Calculated properties

compound & system & method & remark & result \\
\hline
gas-phase reaction of CoCl$_2$ with H$_2$O giving the oxidative-addition product CoH(OH)Cl$_2$ & - & ωB97M-V//ωB97X-D3(BJ) & this method missed its lab check on transition metals' reaction enthalpies; a species has a lower, rearranged form & reaction enthalpy at 298 K 261.3 kJ/mol; Gibbs energy of reaction at 100 °C and 1 bar 307.4 kJ/mol; Gibbs energy of reaction at 200 °C and 1 bar 319.4 kJ/mol; Gibbs energy of reaction at 300 °C and 1 bar 331.2 kJ/mol; Gibbs energy of reaction at 400 °C and 1 bar 342.8 kJ/mol \\
gas-phase protolysis NbCp(CO)4 + CH3OH → Nb(CH3O)(CO)4 + CpH & - & PBE0-D3(BJ)//ωB97X-D3(BJ) & the same calculation in ωB97M-V missed its lab check on transition metals' reaction enthalpies & reaction enthalpy at 298 K 130.7 kJ/mol \\
gas-phase ligand-exchange reaction TiF$_4$ + SnCl$_4$ → TiClF$_3$ + SnCl$_3$F & - & r2SCAN-D4//ωB97X-D3(BJ) & not checked against measurements & reaction enthalpy at 298 K 54.4 kJ/mol \\
gas-phase reaction RuCp2 + Si(NH2)(OSiH3)3 → Ru(NH2)Cp + Si(OSiH3)3(cyclo[CHCHCHCHCH]) & second reactant: a molecular model of an amino group on oxide; surface modeled: silicon oxynitride & ωB97M-V//ωB97X-D3(BJ) & not checked against measurements & reaction enthalpy at 298 K 337.0 kJ/mol; Gibbs energy of reaction at 100 °C and 1 bar 327.0 kJ/mol; Gibbs energy of reaction at 200 °C and 1 bar 324.3 kJ/mol; Gibbs energy of reaction at 300 °C and 1 bar 321.7 kJ/mol; Gibbs energy of reaction at 400 °C and 1 bar 319.0 kJ/mol \\
protonolysis reaction W(OH)F5(g) + H2O(g) → W(OH)2F4(g) + HF(g) & - & r2SCAN-D4//ωB97X-D3(BJ) & the same calculation in ωB97M-V missed its lab check on transition metals' reaction enthalpies & reaction enthalpy at 298 K 24.1 kJ/mol \\
gas-phase abstraction Ir(MeCp)(chd) + F → Ir(cyclo[CH2CHCHCHCHCH])(MeCp) + HF & chd: 1,3-cyclohexadiene & PBE0-D3(BJ)//ωB97X-D3(BJ) & the same calculation in ωB97M-V missed its lab check on transition metals' reaction enthalpies & reaction enthalpy at 298 K -187.9 kJ/mol \\
vapour-phase ligand metathesis Cu[MeC(NiPr)2] + AlI$_3$ → CuI + Al[MeC(NiPr)2]I2 & iPr-amd: N,N'-diisopropylacetamidinate & ωB97M-V//ωB97X-D3(BJ) & not checked against measurements & reaction enthalpy at 298 K -203.2 kJ/mol; Gibbs energy of reaction at 100 °C and 1 bar -193.7 kJ/mol; Gibbs energy of reaction at 200 °C and 1 bar -190.7 kJ/mol; Gibbs energy of reaction at 300 °C and 1 bar -187.6 kJ/mol; Gibbs energy of reaction at 400 °C and 1 bar -184.4 kJ/mol \\
reaction RhCl3(g) + SiHCl3(g) → Rh(SiCl3)Cl2(g) + HCl(g) & - & CCSD(T)//ωB97X-D3(BJ) & not checked against measurements; a ground state's spin is unsure & reaction enthalpy at 298 K -88.1 kJ/mol \\